Formula, Space group, System, Theory, Remark, ω_max(Γ) [1/cm]
Al3As2Sb, P3m1, +1% biaxial strain in the (0001) plane, PBEsol, without LO-TO splitting, 368